r2SCAN+rVV10 gives a free-standing (111) slab of polar orthorhombic (Pca21) HfO₂ with 6 cation layers (P along c, +P face capped with 1 OH⁻ and −P face with 1 H⁺, 2 Al substituting Hf plus 1 O vacancy per 45 Å² cell, dopants in the top cation layer of the +P face) (remark: this method missed its lab check; includes a lasting rearrangement of the host; the doped film is only metastable with the dopants in the middle) a segregation energy E_seg relative to the slab centre (negative = favourable) of -0.990 eV per Al.